## ZrSeS/MoSe2 van der Waals heterostructure
HSE06 with r2SCAN's spin-orbit shift results
computed band gap of MoSe2: 1.795 eV
computed band gap of ZrSeS: 1.376 eV

## IrO2 on ZnTe(110)
DFT-r2SCAN results
interface energy E_int: -0.93 J/m2

## Fe3Si/GaN(0001) interface
r2SCAN with HSE06 band edges results
remark: this method failed its lab check
electron injection barrier: 1.37 eV
hole injection barrier: 1.78 eV

## CuInSe2(110)/InGaAs2(112) [zincblende (110)], coincidence cell 2
r2SCAN+rVV10 results
work of separation: 1.25 J/m2
minimum film–substrate interatomic distance: 2.35 angstrom
dipole at the interface: 0.17 eV

## F as an interstitial at the interface of In0.5Ga0.5As on InP(001), 1.43×10¹⁴ per cm²
DFT-HSE06 results
interstitial energy in the InP interior with respect to the main interface site: 0.20 eV
energy of an interstitial at the interface relative to the main interface site: 0.00 eV
interstitial energy in the In0.5Ga0.5As interior with respect to the main interface site: 0.17 eV

## Ga0.9Si0.1O1.55–GaN interface
dielectric-dependent PBE0 results
remark: a learned potential made the glass
computed dielectric film band gap (E_g): 5.164 eV

## Pb(001)/Ti-terminated Ti3SiC2(0001)
r2SCAN+rVV10 results
work of separation: 2.54 J/m2
W_adh (upper limit 2 × metal surface energy): 0.93 J/m2
wetting angle θ: 0 °
interface distance d_int: 2.41 angstrom

## film of Zr3Al3C5(0001) on CdTe(111)B
r2SCAN+rVV10 with HSE06 band edges results
remark: this method failed a lab check: a barrier's change between two metals on one substrate
electron injection barrier: 0.89 eV
hole injection barrier: 0.40 eV